Simulation summary

amorphous In-Ga oxide (In:Ga = 2:1), In atom (bonded to 6 O; 3.43 Å from the defect) at an O vacancy (charge +2; the missing O was bonded to 3 In; nearest metals In at 2.2 Å, In at 2.3 Å, In at 2.5 Å, In at 3.4 Å and In at 3.4 Å) by r²SCAN (remark: not checked against measurements; a learned potential made the glass; without the cell's charged background, about 0.2 eV higher per unit of positive charge; with the core hole its sign may differ) -> In 1s XPS binding energy shift (initial-state approximation) referenced to the mean of all In sites in the defect-free film 0.67 eV, change in the atom's initial-state In 1s binding energy on introducing the defect 0.09 eV
indium zinc oxide (amorphous, 5 In per 1 Zn), In atom (neighbours O at 2.01, 2.04, 2.18, 2.28 and 2.31 Å; nearest metal Zn at 3.06 Å; 2.42 Å from the defect) at an O vacancy (charge +2; the missing O was bonded to 3 In and 1 Zn; nearest metals Zn at 2.1 Å, In at 2.4 Å, In at 2.5 Å, In at 2.6 Å and In at 3.1 Å) by r²SCAN (remark: not checked against measurements; a learned potential made the glass; without the cell's charged background, about 0.2 eV higher per unit of positive charge; with the core hole its sign may differ) -> In 1s XPS binding energy shift (initial-state approximation) referenced to the mean of all In sites in the defect-free film 0.32 eV, change in the atom's initial-state In 1s binding energy on introducing the defect 0.52 eV